Calculated properties

amorphous HfO2 with 6.7 OH groups/nm², C atom (bonded to 3 H and Al; 0.3 Å below the adsorbate-free surface's top heavy atom) of intact adsorbed AlMe2(OiPr), coverage 0.84 per nm² by HSE06 ΔSCF on r²SCAN+rVV10 geometries (remark: not checked against measurements; one small patch, and a learned potential made the glass) → C 1s binding energy shift relative to C bonded to 3 H and Al in gas-phase AlMe2(OiPr) -2.35 eV
α-cristobalite SiO2(101) with 4.9 single silanols per nm², C atom (in C8H8O2Ru; bonded to O and Ru; one of 2 alike) of the adsorbed product of the step Ru(chd)(CO)3 → Ru(chd)(CO)2* + CO (chd = 1,3-cyclohexadiene), coverage 0.61 per nm² by HSE06 ΔSCF on r²SCAN+rVV10 geometries (remark: not checked against measurements; the product may have lower forms) → core-level C 1s binding-energy shift (relative to C bonded to O and Ru in gaseous Ru(chd)(CO)3) -1.01 eV
(110) surface of molybdenum with a 2×1 superstructure of oxygen in threefold hollows at half-monolayer coverage, C atom (bonded to 3 H and C) of intact adsorbed BuNH2, coverage 0.89 per nm² by RPBE ΔSCF on r²SCAN+rVV10 geometries (remark: not checked against measurements; the hole is probably overscreened in this small cell) → core-level C 1s binding-energy shift (relative to C bonded to 3 H and C in gaseous BuNH2, after adding the adsorbate-free surface's work function) -0.78 eV
β-Si3N4(0001) surface with 6.0 NH2 and 6.0 NH groups per nm², C atom (in C8H10O2Ru; bonded to 3 H and C; one of 2 alike) of the adsorbed product of the step Ru(dmbd)(CO)3 → Ru(dmbd)(CO)2* + CO (dmbd = 2,3-dimethylbutadiene), coverage 0.67 per nm² by HSE06 ΔSCF on r²SCAN+rVV10 geometries (remark: not checked against measurements; the product may have lower forms) → core-level C 1s binding-energy shift (relative to C bonded to 3 H and C in gaseous Ru(dmbd)(CO)3) -1.64 eV
Ru(0001) with a quarter monolayer of atomic oxygen adsorbed at hcp hollows in a (2×2) arrangement, C atom (in C2H5; bonded to 3 H and C) of the adsorbed product of the step ZnEt2 → ZnEt* + Et*, coverage 0.99 per nm² by RPBE ΔSCF on r²SCAN+rVV10 geometries (remark: not checked against measurements; the product may have lower forms) → C 1s XPS chemical shift from C bound to 3 H and one C in gas-phase Zn(C2H5)2, with the work function of the surface before adsorption added -0.96 eV
amorphous Al2O3 with 7.2 OH groups/nm², C atom (in C2H4O; bonded to 3 H and C) of reacted MeCHO (bonded to the surface, from which H2O came loose), coverage 0.90 per nm² by r²SCAN ΔSCF on r²SCAN+rVV10 geometries (remark: not checked against measurements; one small patch, and a learned potential made the glass; the surface is metastable, as it has a lower form; other products may be lower) → core-level C 1s binding-energy shift (relative to C bonded to 3 H and C in gaseous MeCHO) -1.64 eV, initial-state part of the C 1s shift (relative to C bonded to 3 H and C in gaseous MeCHO) -0.48 eV, final-state (screening) part of the C 1s shift (relative to C bonded to 3 H and C in gaseous MeCHO) -1.16 eV
bare cubic TaN(100), distorted, C atom (bonded to 3 H and Al, and to Ta of the surface; one of 2 alike) of intact adsorbed AlMe3, coverage 0.65 per nm² by r²SCAN ΔSCF on r²SCAN+rVV10 geometries (remark: not checked against measurements; the thin slab distorts; the surface is metastable, as it has a lower form; the slab is probably too thin, so it may be 0.4 eV off) → C 1s XPS chemical shift vs. gas-phase Al(CH3)3 (its C bonded to 3 H and Al), corrected by adding the work function of the surface without the adsorbate -1.48 eV, initial-state part of the C 1s shift (relative to C bonded to 3 H and Al in gaseous AlMe3, after adding the adsorbate-free surface's work function) 0.89 eV, final-state (screening) part of the C 1s shift (relative to C bonded to 3 H and Al in gaseous AlMe3, after adding the adsorbate-free surface's work function) -2.37 eV
Si(100)-(2×1):H with H–Si–Si–H dimers, C atom (in C2H5O; bonded to 2 H, O and C) of reacted MeCHO (turned into C2H5O (with H from the slab, on Si)), coverage 0.85 per nm² by HSE06 ΔSCF on r²SCAN+rVV10 geometries (remark: not checked against measurements; other products may be lower) → core-level C 1s binding-energy shift (relative to C bonded to H, O and C in gaseous MeCHO) -3.26 eV
O-covered Ir(111) (0.25 ML, fcc sites, 2×2), C atom (bonded to 3 H and N; one of 8 alike) of intact adsorbed Ti(NMe2)4, coverage 0.98 per nm² by RPBE ΔSCF on r²SCAN+rVV10 geometries (remark: not checked against measurements; partly dissociated, with a bond stretched by over 18%) → C 1s BE shift vs. C bonded to 3 H and N in Ti(NMe2)4(g) (adsorbate-free surface WF added) -0.64 eV
bare RuAl (110) substrate, C atom (in C2H6Al; bonded to 3 H and Al) of reacted AlHMe2 (split into C2H6Al (on Ru) and H (on Ru)), coverage 1.00 per nm² by r²SCAN ΔSCF on r²SCAN+rVV10 geometries (remark: not checked against measurements; other products may be lower) → core-level C 1s binding-energy shift (relative to C bonded to 3 H and Al in gaseous AlHMe2, after adding the adsorbate-free surface's work function) -1.46 eV, initial-state part of the C 1s shift (relative to C bonded to 3 H and Al in gaseous AlHMe2, after adding the adsorbate-free surface's work function) 0.50 eV, final-state (screening) part of the C 1s shift (relative to C bonded to 3 H and Al in gaseous AlHMe2, after adding the adsorbate-free surface's work function) -1.96 eV
pristine rhodium (111) substrate, C atom (bonded to H, 2 C and Mg, and to Rh of the surface) of intact adsorbed MgCp2, coverage 1.01 per nm² by r²SCAN ΔSCF on r²SCAN+rVV10 geometries (remark: not checked against measurements; partly dissociated, with a bond stretched by over 18%; at best metastable, as a reacted form is lower) → core-level C 1s binding-energy shift (relative to C bonded to H, 2 C and Mg in gaseous MgCp2, after adding the adsorbate-free surface's work function) -0.78 eV, initial-state part of the C 1s shift (relative to C bonded to H, 2 C and Mg in gaseous MgCp2, after adding the adsorbate-free surface's work function) 1.75 eV, final-state (screening) part of the C 1s shift (relative to C bonded to H, 2 C and Mg in gaseous MgCp2, after adding the adsorbate-free surface's work function) -2.53 eV
cubic diamond (C), substitutional Al dopant (Al_{C}), charge -1, atom: C with 3 C at 1.50 Å and 1 Al at 1.77 Å, 1.8 Å from the defect by PBEsol ΔSCF on r²SCAN geometries (remark: such values missed their lab check) → ΔEB(C 1s) relative to the perfect crystal -2.99 eV
monoclinic ZrO2 (space group P21/c), defect pair of Mg at the Zr position and C at the O position (Mg_{Zr}–C_{O}), charge +2, on the O site with 3 Zr at 2.05 to 2.16 Å, atom: C with 2 O at 1.31 to 1.34 Å, 1 Mg at 2.35 Å and 2 Zr at 2.43 to 2.65 Å, part of the defect by r²SCAN ΔSCF (remark: such values missed their lab check; less sure, as charge may have moved towards the hole) → C 1s core-level shift with respect to the carbon interstitial in the +4 charge state -3.64 eV, core-hole screening contribution to the C 1s binding-energy shift with respect to the carbon interstitial with charge +4 -0.43 eV
pristine NiSi(010) in the Pnma setting with b as the smallest lattice parameter, C atom (in C4F5; bonded to 2 F and C, and to Si of the surface) of reacted hexafluorobutadiene (split into C4F5 (on Ni and Si) and F (on Si)), coverage 0.89 per nm² by r²SCAN ΔSCF on r²SCAN+rVV10 geometries (remark: not checked against measurements; the thin slab distorts; the surface is metastable, as it has a lower form; other products may be lower) → binding-energy shift ΔEB of the C 1s level from that of C bound to 2 F and one C in gaseous C4F6 after addition of the adsorbate-free surface's work function φ -3.72 eV, ΔBE_initial(C 1s) vs C bonded to 2 F and C in gas-phase C4F6 (adsorbate-free surface WF added) -1.11 eV, screening contribution to the C 1s binding energy shift with respect to C bound to 2 F and C in gaseous C4F6 (adsorbate-free surface work function added) -2.61 eV